Computed values

WSi2 (I4/mmm), free-standing 1.26 nm diameter [100] nanowire, 30 atoms per repeat, as W10Si20 | PBEsol on rescaled r2SCAN geometries (remark: not checked against measurements) | excess energy over the bulk crystal (0 K): 0.728 eV/atom | excess energy per nominal surface area (0 K): 2.75 J/m²
NbSi2 (P6222), free-standing 0.44 nm thick (0001) film, 2 atomic layers | RPBE on rescaled r2SCAN geometries (remark: not checked against measurements) | excess energy over the bulk crystal (0 K): 0.825 eV/atom | excess energy per nominal surface area (0 K): 1.95 J/m²
Al1 Ti1 (P4/mmm), free-standing [110] nanowire (d = 0.6 nm), indices of the four-atom cell, 5 atoms per repeat, as Al3Ti2 | RPBE on rescaled r2SCAN geometries (remark: not checked against measurements) | excess energy over the bulk crystal (0 K, surplus atoms referred to Al metal): 1.125 eV/atom | excess energy per nominal surface area (0 K, surplus atoms referred to Al metal): 1.65 J/m²
Al1 Ni1 (Pm-3m), free-standing [100] nanowire (d = 1.71 nm), modeled as a periodic Al28Ni28 cell of 56 atoms | PBEsol on rescaled r2SCAN geometries (remark: not checked against measurements) | excess energy over the bulk crystal (0 K): 0.392 eV/atom | excess energy per nominal surface area (0 K): 2.29 J/m²
N1 Ti1 (Fm-3m), free-standing [110] nanowire (d = 0.57 nm), modeled as a periodic Ti4N4 cell of 8 atoms | PBEsol on rescaled r2SCAN geometries (remark: not checked against measurements) | excess energy over the bulk crystal (0 K): 1.188 eV/atom | excess energy per nominal surface area (0 K): 2.89 J/m²
PtAl (P213), free-standing 1.2 nm diameter [100] nanowire, 38 atoms per repeat, as Al19Pt19 | DFT (r2SCAN) (remark: not checked against measurements) | excess energy over the bulk crystal (0 K): 0.567 eV/atom | excess energy per nominal surface area (0 K): 1.88 J/m²
N1 Ta1 (P-6m2), freestanding 1.27-nm-thick (10-10)-oriented thin film, 10-atomic-layer slab, asymmetrically terminated, topmost layer Ta | RPBE on rescaled r2SCAN geometries (remark: not checked against measurements) | excess energy over the bulk crystal (0 K): 0.269 eV/atom | excess energy per nominal surface area (0 K): 2.50 J/m²
Nb (Im-3m), free-standing [100] nanowire (d = 1.32 nm), periodic cell containing 25 atoms | PBEsol on rescaled r2SCAN geometries (remark: not checked against measurements) | excess energy over the bulk crystal (0 K): 0.845 eV/atom | excess energy per nominal surface area (0 K): 2.50 J/m²
Ni1 Si1 (Pnma), freestanding 3.06-nm-thick (001)-oriented thin film, 44 atomic layers, Si termination top and bottom, bulk-truncated d12(Si–Ni) = 0.59 Å | DFT (r2SCAN) (remark: not checked against measurements) | excess energy over the bulk crystal (0 K): 0.100 eV/atom | excess energy per nominal surface area (0 K): 2.05 J/m²
Co (P63/mmc), freestanding 1.78-nm-thick (0001)-oriented thin film, number of atomic layers N = 9 | r2SCAN on rescaled PBEsol geometries (remark: not checked against measurements) | excess energy over the bulk crystal (0 K): 0.162 eV/atom | excess energy per nominal surface area (0 K): 2.20 J/m²
Ru1 Si1 (Pm-3m), free-standing [111] nanowire (d = 0.43 nm), modeled as a periodic Ru3Si3 cell of 6 atoms | PBEsol on rescaled r2SCAN geometries (remark: not checked against measurements) | excess energy over the bulk crystal (0 K): 1.887 eV/atom | excess energy per nominal surface area (0 K): 2.65 J/m²
Al1 Co1 (Pm-3m), freestanding 1.22-nm-thick (111)-oriented thin film, 15 atomic planes thick, aluminum outermost on each side | r2SCAN on rescaled PBEsol geometries (remark: not checked against measurements) | excess energy over the bulk crystal (0 K, surplus atoms referred to Al metal): 0.236 eV/atom | excess energy per nominal surface area (0 K, surplus atoms referred to Al metal): 2.06 J/m²
C1 W1 (P-6m2), free-standing [0001] nanowire (d = 1.33 nm), modeled as a periodic W19C19 cell of 38 atoms | PBEsol on rescaled r2SCAN geometries (remark: not checked against measurements; partly reconstructed from the ideal cut) | excess energy over the bulk crystal (0 K): 0.759 eV/atom | excess energy per nominal surface area (0 K): 3.91 J/m²
Mo1 Si2 (I4/mmm), free-standing [110] nanowire (d = 0.47 nm), modeled as a periodic Mo2Si4 cell of 6 atoms | PBEsol on rescaled r2SCAN geometries (remark: not checked against measurements; partly reconstructed from the ideal cut) | excess energy over the bulk crystal (0 K): 1.666 eV/atom | excess energy per nominal surface area (0 K): 2.38 J/m²
Cu (Fm-3m), freestanding 0.41-nm-thick (111)-oriented thin film, number of atomic layers N = 2 | DFT (r2SCAN) (remark: not checked against measurements) | excess energy over the bulk crystal (0 K): 0.530 eV/atom | excess energy per nominal surface area (0 K): 1.53 J/m²
Ir (Fm-3m), freestanding 0.77-nm-thick (100)-oriented thin film, number of atomic layers N = 4 | RPBE on rescaled r2SCAN geometries (remark: not checked against measurements) | excess energy over the bulk crystal (0 K): 0.635 eV/atom | excess energy per nominal surface area (0 K): 2.69 J/m²
Ta (Im-3m), freestanding 0.94-nm-thick (110)-oriented thin film, number of atomic layers N = 4 | RPBE on rescaled r2SCAN geometries (remark: not checked against measurements) | excess energy over the bulk crystal (0 K): 0.542 eV/atom | excess energy per nominal surface area (0 K): 2.20 J/m²
Mo1 P1 (P-6m2), freestanding 1.78-nm-thick (11-20)-oriented thin film, number of atomic layers N = 11 | RPBE on rescaled r2SCAN geometries (remark: not checked against measurements) | excess energy over the bulk crystal (0 K): 0.227 eV/atom | excess energy per nominal surface area (0 K): 2.21 J/m²
Al3 Sc1 (Pm-3m), free-standing [111] nanowire (d = 0.46 nm), modeled as a periodic Al5Sc2 cell of 7 atoms | PBEsol on rescaled r2SCAN geometries (remark: not checked against measurements; partly reconstructed from the ideal cut) | excess energy over the bulk crystal (0 K, surplus atoms referred to Sc metal): 1.632 eV/atom | excess energy per nominal surface area (0 K, surplus atoms referred to Sc metal): 1.79 J/m²
Os (P63/mmc), freestanding 0.41-nm-thick (11-20)-oriented thin film, number of atomic layers N = 3 | DFT (r2SCAN) (remark: not checked against measurements; magnetic here, unlike the bulk, perhaps spuriously) | excess energy over the bulk crystal (0 K): 1.668 eV/atom | excess energy per nominal surface area (0 K): 3.91 J/m²
P1 Ta1 (I41md), freestanding 0.57-nm-thick (001)-oriented thin film, 4-atomic-layer slab, asymmetrically terminated, topmost layer Ta | DFT (r2SCAN) (remark: not checked against measurements; magnetic here, unlike the bulk, perhaps spuriously) | excess energy over the bulk crystal (0 K): 0.898 eV/atom | excess energy per nominal surface area (0 K): 2.60 J/m²
Co1 Si2 (Fm-3m), freestanding 0.31-nm-thick (111)-oriented thin film, 3 atomic layers, Si termination top and bottom, bulk-truncated d12(Si–Co) = 0.77 Å | RPBE on rescaled r2SCAN geometries (remark: not checked against measurements) | excess energy over the bulk crystal (0 K): 0.643 eV/atom | excess energy per nominal surface area (0 K): 1.23 J/m²
Al1 Rh1 (Pm-3m), freestanding 1.89-nm-thick (110)-oriented thin film, number of atomic layers N = 9 | DFT (r2SCAN) (remark: not checked against measurements) | excess energy over the bulk crystal (0 K): 0.171 eV/atom | excess energy per nominal surface area (0 K): 1.97 J/m²
Rh (Fm-3m), freestanding 0.22-nm-thick (111)-oriented thin film, 1-atom-thick layer | DFT (r2SCAN) (remark: not checked against measurements; magnetic here, unlike the bulk, perhaps spuriously) | excess energy over the bulk crystal (0 K): 1.842 eV/atom | excess energy per nominal surface area (0 K): 2.35 J/m²